Simulation summary

compound; space group; functional; remark; result
Tl4SnTe2Se; No. 108; r2SCAN; -; net moment 0.0 μB/atom
CsTa(PO4)2; No. 11; r2SCAN; -; electronic permittivity by r2SCAN 2.81
NiThF6; No. 148; r2SCAN+U; the magnetic order is undecided; "largest atomic moment 1.74 μB; magnetisation 0.26 T; lead of parallel spins over the best other order 0.0 meV per magnetic atom"
Hf4AsSe3; No. 187; r2SCAN; -; "logarithmic mean energy of the phonons that couple in r2SCAN 10.1 meV; London penetration depth without defects in r2SCAN 84 nm; coherence length without defects in r2SCAN 478 nm; spread of the superconducting gap over the Fermi surface in r2SCAN 88 %; product of λ and the phonons' mean square energy in r2SCAN 91 meV²"
MoRe3Al2B4; No. 38; HSE06; -; density 12.03 g/cm³
CaTi3Bi4; No. 69; r2SCAN; -; energy of formation -0.5 eV/atom
TcN (technetium mononitride); No. 194; r2SCAN; -; energy of formation 0.0 eV/atom
Na2MgGeO4; I-4; PBEsol; -; net moment 0.0 μB/atom
RuIrInSn3; No. 25; r2SCAN; -; volume 21 Å³/atom
KNa2CuO2; No. 107; r2SCAN; -; "electronic permittivity 3.15; lowest optical vibration 96 cm⁻¹; highest vibration at Γ, with the longitudinal shift 713 cm⁻¹; frequency of Na in step with its own copies 220 cm⁻¹"
AgPd3O3; No. 25; anisotropic Eliashberg theory in PBEsol; -; superconducting temperature by anisotropic Eliashberg theory 0.0 K
NaTl2NbTe4; I-42m; r2SCAN+rVV10; -; "density 6.33 g/cm³; energy above competing phases 45 meV/atom; cohesive energy 3.34 eV/atom"